Calculated properties

## monoclinic HfO2 (P2_1/c, No. 14), Ca–Ta complex (CaHf–TaHf), charge -1
r2SCAN results
remark: such values missed their lab check
initial-state O 1s binding-energy shift from the perfect crystal (one atom 3.2 Å from the defect's centre, the lower in value of 2 sorts there): -0.59 eV
initial-state O 1s binding-energy shift from the perfect crystal (one atom 3.2 Å from the defect's centre, the higher in value of 2 sorts there): -0.21 eV
initial-state O 1s binding-energy shift from the perfect crystal (one atom 3.4 Å from the defect's centre): 0.00 eV
initial-state O 1s binding-energy shift from the perfect crystal (one atom 3.5 Å from the defect's centre): -0.65 eV
initial-state O 1s binding-energy shift from the perfect crystal (one atom 3.8 Å from the defect's centre): 0.07 eV
initial-state O 1s binding-energy shift from the perfect crystal (one atom 3.9 Å from the defect's centre): -0.64 eV